Simulation summary

compound & space group & system & method & average DOS within approximately ±0.4 eV of the Fermi level [states/eV per atom] \\
\hline
LaPt2Zn2 & P4/mmm & neutral Zn interstitial, 30-atom cell & PBEsol & 0.476 \\
lanthanum palladium gold germanide (La$_{2}$PdAu$_{3}$Ge$_{4}$) & P4mm & Ag atom occupying an Au lattice site (Ag$_{\mathrm{Au}}$) (5-fold site), on 1 of 12 sublattice sites & PBEsol & 0.388 \\